1. Tl₃AsSeS₂ (space group Cm): DFT (LDA) (remark: doubtful: it includes the strain energy of another functional's geometry) formation energy referenced to the R3m phases of Tl₃AsSe₃ and Tl₃AsS₃ 0.770 meV/atom